First-principles data

## ReS4Zr (space group P-6m2)
r²SCAN results
magnetization M: 0.1 μB per atom

## Al6N8SnZn (space group Pm), uniaxial strain ∥ [010]: -1.5%
HSE06@PBE results
computed bandgap: 3.5 eV

## PdTh2 (space group I4/mcm)
PET-OMat-S (machine-learned potential) results
min. optical phonon freq. at Γ (imag. as negative): 37.34 cm^-1

## Mn3Ag2Cu5 (space group P4/mmm)
PBEsol results
enthalpy of formation: 0.2 eV per atom

## Ag3InO2 (space group Cmme), under 2 GPa pressure
PBEsol results
volume per atom: 17 Å³/atom

## Al2In2S3Se (space group Pm), -1.5% (010) biaxial strain
PBEsol results
volume per atom: 22 Å³/atom

## P2S3 (space group Pnma)
PBE+D3(BJ) results
volume per atom: 19 Å³/atom

## CuGaAsF (space group I212121)
PBE results
electron effective mass: 0.15 mₑ

## HfO3TeZr, two-dimensional structure, uniaxial ε = +1% along the shortest lattice translation
MS2 results
computed bandgap: 1.1 eV

## Ba2ZrTe4 (space group I4/mmm)
PBEsol results
volume per atom: 37 Å³/atom

## Li2S4SnSr (space group I-42m), uniaxial strain ∥ [100]: +1.2%
PBEsol results
cell parameter along the c axis: 7.789 angstrom
density ρ: 3.328 g/cm³
mean nearest-neighbour (NN) spacing: 2.497 angstrom
minimum first-shell distance around Li: 2.451 angstrom
longest Li bond length in the first coordination shell: 2.475 angstrom
average transverse strain: -0.367 %
measured: unstrained Li2S4SnSr (tetragonal, I-42m): a = 6.659, c = 7.918 Å, density = 3.296 g/cm³ (calculated from X-ray cell)

## alpha-quartz O2Si (space group P3221), +1.2% (10-10) biaxial strain
PBE results
E_strained − E_unstrained: 0.864 meV/atom
avg. in-plane stress (+ = tension): 1.065 GPa

## ordered Hf0.25Ti0.75 (space group P-6m2)
PBEsol results
volume per atom: 18 Å³/atom

## TiO2, sheet
HSE06 results
computed bandgap: 4.2 eV

## Zr3Ti3C2N4 (space group Cm)
r²SCAN results
average DOS within approximately ±0.4 eV of the Fermi level: 0.331 states/eV per atom

## O2PbSeZr (space group P4/mmm), under 5 GPa pressure
PBEsol results
electron effective mass: 0.13 mₑ